Simulation summary

According to transition-state theory on PBE0-D3(BJ), the gas-phase reaction HfEt(OMe)3 → HfH(OMe)3 + C2H4 (remark: not checked against measurements) has a log10 of the high-pressure-limit unimolecular rate constant k∞ in s⁻¹ at 200 °C of -3.9, a log10 of the high-pressure-limit unimolecular rate constant k∞ in s⁻¹ at 300 °C of -1.0 and a log10 of the high-pressure-limit unimolecular rate constant k∞ in s⁻¹ at 400 °C of 1.2.